DFT results

Calculations on bis(ethylcyclopentadienyl)ruthenium adsorbed on a full inhibitor layer of butyltrihydroxysilane (bound by Si(nBu)(OH)3 → SiC4H11O3* + H*; 2.8 per nm²) on methylated amorphous SiO2 (a model of SiOCH), with 2.8 Si-CH3 and 1.4 OH per nm² (1.45 nm² cell, gas at 10 Pa) with transition-state theory on r2SCAN+rVV10 (remark: not checked against measurements; one patch of a glass that a learned potential made; the slab may have a lower form; with estimated vibrations) yield a log10 of the equilibrium site occupancy (fraction of sites) by the intact molecule at 250 °C, neglecting reactions of -7.6.
Calculations on HfCl4 adsorbed on a full inhibitor layer of butanoic acid (bound by nPrCOOH → C4H7O* + O* + ½ H2; 4.0 per nm²), less one molecule per cell, on clean W(110) (cell footprint 1.48 nm², gas pressure set to 10 Pa) with transition-state theory on rev-vdW-DF2//r2SCAN+rVV10 (remark: not checked against measurements; with estimated vibrations) yield a log10 of the equilibrium site occupancy (fraction of sites) by the intact molecule at 250 °C, neglecting reactions of 0.0.
With transition-state theory on r2SCAN+rVV10, we obtain for tricarbonyl(trimethylenemethane)ruthenium adsorbed on a full inhibitor layer of butyltrihydroxysilane (bound by Si(nBu)(OH)3 + NH2* → SiC4H11O3* + NH3; 3.4 per nm²), less one molecule per cell, on amorphous Si3N4 with 4.3 NH2 and 4.3 NH per nm² (1.16 nm² cell, gas at 10 Pa) (remark: not checked against measurements; one patch of a glass that a learned potential made; the reference layer relaxed to a lower form; the slab has a lower form; with estimated vibrations) a log10 of the equilibrium site occupancy (fraction of sites) by the intact molecule at 250 °C, neglecting reactions of -7.4.